{"compound": "aqueous [Fe(C9H6NO)(H2O)4]²⁺", "system": "octahedral, sextet, ligand bound by 1 phenolic O and 1 ring N; ligand, in any protonation state: 8-hydroxyquinolinate", "method": "ωB97M-V/SMD//B3LYP-D4 with 12 explicit outer waters", "remark": "a ligand is largely a radical, so the oxidation state is only formal", "total intrinsic atomic orbital (IAO) charge on the outer waters [e]": 0.53}
{"compound": "[VO(NO3)(H2O)4]⁺(aq)", "system": "octahedral, doublet, ligand bound by 1 O; ligand, in any protonation state: nitrate", "method": "ωB97M-V/SMD//B3LYP-D4 with 12 explicit outer waters", "total intrinsic atomic orbital (IAO) charge on the outer waters [e]": 0.50}
{"compound": "aqueous [WO2F4]³⁻", "system": "octahedral, doublet", "method": "ωB97M-V/SMD//B3LYP-D4 with 12 explicit outer waters", "total intrinsic atomic orbital (IAO) charge on the outer waters [e]": -0.79}
{"compound": "aqueous [La(C3H2O4)2(H2O)7]⁻", "system": "tricapped trigonal prismatic, singlet, ligand bound by 2 carboxyl O; ligand, in any protonation state: malonate", "method": "ωB97M-V/SMD//B3LYP-D4 with 12 explicit outer waters", "total intrinsic atomic orbital (IAO) charge on the outer waters [e]": -0.32}
{"compound": "aqueous [WF4(OH)(H2O)]⁻", "system": "octahedral, triplet", "method": "ωB97M-V/SMD//B3LYP-D4 with 12 explicit outer waters", "total intrinsic atomic orbital (IAO) charge on the outer waters [e]": -0.13}
{"compound": "[Au(C5H7O2)(OH)(H2O)2]⁺(aq)", "system": "square planar, singlet, ligand bound by 1 C; ligand, in any protonation state: acetylacetonate", "method": "ωB97M-V/SMD//B3LYP-D4 with 12 explicit outer waters", "total intrinsic atomic orbital (IAO) charge on the outer waters [e]": 0.29}
{"compound": "[Zr(HPO4)2(OH)(H2O)2]− in water", "system": "pentagonal bipyramidal, singlet, ligand bound by 4 phosphoryl O, protonated at phosphoryl O ×2; ligand, in any protonation state: phosphate", "method": "ωB97M-V/SMD//B3LYP-D4 with 12 explicit outer waters", "total intrinsic atomic orbital (IAO) charge on the outer waters [e]": -0.02}
{"compound": "aqueous [Mn(H3SiO4)2(H2O)4]", "system": "octahedral, sextet, ligand bound by 2 O, protonated at O ×6; ligand, in any protonation state: silicate", "method": "ωB97M-V/SMD//B3LYP-D4 with 12 explicit outer waters", "total intrinsic atomic orbital (IAO) charge on the outer waters [e]": 0.24}
{"compound": "aqueous [Mn(SO4)2(H2O)4]²⁻", "system": "octahedral, sextet, ligand bound by 2 sulfuryl O; ligand, in any protonation state: sulfate", "method": "ωB97M-V/SMD//B3LYP-D4 with 12 explicit outer waters", "total intrinsic atomic orbital (IAO) charge on the outer waters [e]": -0.36}
{"compound": "[VO(C6H5O7)(H2O)2]− in water", "system": "octahedral, doublet, ligand bound by 1 alcohol O and 2 carboxyl O, protonated at carboxyl O; ligand, in any protonation state: citrate", "method": "ωB97M-V/SMD//B3LYP-D4 with 12 explicit outer waters", "total intrinsic atomic orbital (IAO) charge on the outer waters [e]": -0.11}
{"compound": "[Ag(C2H7NO)(OH)] species in an aqueous medium", "system": "linear, singlet, ligand bound by 1 amine N, protonated at alcohol O; ligand, in any protonation state: ethanolamine", "method": "ωB97M-V/SMD//B3LYP-D4 with 12 explicit outer waters", "total intrinsic atomic orbital (IAO) charge on the outer waters [e]": -0.19}
{"compound": "aqueous [Mn(C2H8N2)2(H2O)2]²⁺ ion", "system": "octahedral, sextet, ligand bound by 4 amine N; ligand, in any protonation state: ethylenediamine", "method": "ωB97M-V/SMD//B3LYP-D4 with 12 explicit outer waters", "total intrinsic atomic orbital (IAO) charge on the outer waters [e]": 0.23}
{"compound": "aqueous [Hf(HPO4)2(OH)(H2O)2]⁻", "system": "pentagonal bipyramidal, singlet, ligand bound by 4 phosphoryl O, protonated at phosphoryl O ×2; ligand, in any protonation state: phosphate", "method": "ωB97M-V/SMD//B3LYP-D4 with 12 explicit outer waters", "total intrinsic atomic orbital (IAO) charge on the outer waters [e]": -0.02}
{"compound": "aqueous [Ce(C3H2O4)3(H2O)2]³⁻", "system": "square antiprismatic, doublet, ligand bound by 6 carboxyl O; ligand, in any protonation state: malonate", "method": "ωB97M-V/SMD//B3LYP-D4 with 12 explicit outer waters", "total intrinsic atomic orbital (IAO) charge on the outer waters [e]": -0.67}
{"compound": "aqueous [Sn(C2H6O7P2)(OH)(H2O)]⁻", "system": "seesaw, singlet, ligand bound by 2 phosphoryl O, protonated at alcohol O and phosphoryl O ×2; ligand, in any protonation state: 1-hydroxyethane-1,1-diphosphonate", "method": "ωB97M-V/SMD//B3LYP-D4 with 12 explicit outer waters", "total intrinsic atomic orbital (IAO) charge on the outer waters [e]": -0.29}